Simulation summary

r²SCAN+rVV10 gives Rb2BaCl4 (space group I4/mmm) a density of 2.58 g/cm³, an energy above competing phases of 170 meV/atom and a cohesive energy of 3.74 eV/atom.
DFT (r2SCAN) predicts that Li11BiO8 (space group P-3m1, #164) has a density of 3.84 g/cm³, an energy above competing phases of 36 meV/atom and a cohesive energy of 3.96 eV/atom.
DFT (r2SCAN) gives ReCoP (space group Pnma, #62) a density of 13.04 g/cm³, an energy above competing phases of 82 meV/atom, a cohesive energy of 5.52 eV/atom and a states at Fermi level of 0.35 per eV per atom.
DFT (r2SCAN) predicts that KPt(PO4)2 (space group C2/m) has a density of 4.28 g/cm³, an energy above competing phases of 46 meV/atom, a cohesive energy of 4.79 eV/atom and a states at Fermi level of 0.23 per eV per atom.
vdW-DF3-opt2 gives SrPtO3 (space group Cmcm, #63) a density of 8.79 g/cm³ and an energy above competing phases of -25 meV/atom.
r²SCAN+U gives BaLaCo2O5 (space group Pmma, #51) a density of 6.44 g/cm³ and an energy above competing phases of 2 meV/atom.
r²SCAN+U predicts that Mn2O(AsO4) (space group C2/c, #15) has a density of 4.43 g/cm³.
r²SCAN+U predicts that Mn2Cr5O12 (space group P-1) has a density of 5.03 g/cm³ and an energy above competing phases of 29 meV/atom.
r²SCAN+U predicts that Na2UF6 (space group P-3, #147) has a density of 5.70 g/cm³. When Na2UF6 (α, disordered fluorite type, Fm-3m) is measured, the density is 5.08 g/cm³ (X-ray density, X-ray diffraction).
r²SCAN+U gives Cs3Cr2Cl7F2 (space group Cm) a density of 3.36 g/cm³ and an energy above competing phases of 38 meV/atom.
DFT (r2SCAN) gives MnAs (manganese monoarsenide) (space group I4/mmm, #139) a density of 4.61 g/cm³ and a cohesive energy of 3.34 eV/atom. In the lab, MnAs (phase not stated) shows a density of 6.18 g/cm³ (hexagonal).
r²SCAN+rVV10 gives CrOF (space group Pmmn) a density of 4.51 g/cm³, an energy above competing phases of 49 meV/atom and a cohesive energy of 5.22 eV/atom.
DFT (r2SCAN) gives Na2CdSe2 (space group Cc, #9) a density of 4.02 g/cm³, an energy above competing phases of 24 meV/atom and a cohesive energy of 2.72 eV/atom.
DFT (r2SCAN) gives Ba3MgO4 (space group P2_1/m, #11) a density of 5.77 g/cm³ and a cohesive energy of 5.13 eV/atom.
DFT (r2SCAN) predicts that Cr2WN4 (space group Fd-3m, #227) has a density of 7.77 g/cm³, an energy above competing phases of 6 meV/atom and a cohesive energy of 5.56 eV/atom.
r²SCAN+rVV10 gives RbOH·3H2O (space group Amm2) a density of 2.24 g/cm³, an energy above competing phases of 37 meV/atom and a cohesive energy of 3.55 eV/atom.
DFT (r2SCAN) gives K2Se2S (space group Cmc2_1, #36) a density of 2.94 g/cm³, an energy above competing phases of 32 meV/atom and a cohesive energy of 2.87 eV/atom.
DFT (r2SCAN) predicts that NaTiO2F (space group Pnma, #62) has a density of 3.65 g/cm³, an energy above competing phases of 126 meV/atom and a cohesive energy of 5.51 eV/atom.
DFT (r2SCAN) gives Ba2AsI (space group R-3m) a density of 4.68 g/cm³ and a cohesive energy of 3.81 eV/atom.
LAK gives Si (elemental silicon) (space group P6_122, #178) a density of 2.12 g/cm³ and an energy above competing phases of 74 meV/atom. When Si (cubic, Fd-3m) is measured, the density is 2.33 g/cm³ (298 K).
r²SCAN+rVV10 predicts that CaIn2P2 (space group P6_3/mmc, #194) has a density of 4.49 g/cm³, an energy above competing phases of -67 meV/atom and a cohesive energy of 3.69 eV/atom.
r²SCAN+rVV10 predicts that ordered Mg0.5Cd0.5Se (space group Pmc2_1, #26) has a density of 4.50 g/cm³, an energy above competing phases of 12 meV/atom and a cohesive energy of 3.23 eV/atom.
DFT (r2SCAN) gives VB4 (space group Pnnm, #58) a density of 4.00 g/cm³, an energy above competing phases of 144 meV/atom, a cohesive energy of 6.21 eV/atom and a states at Fermi level of 0.31 per eV per atom.
DFT (r2SCAN) predicts that hübnerite (manganese tungsten oxide) has a density of 7.33 g/cm³, an energy above competing phases of -90 meV/atom and a cohesive energy of 6.06 eV/atom. In experiments on MnWO4 (P2/c), the density is 7.228 g/cm³ (wolframite, 298 K, X-ray diffraction).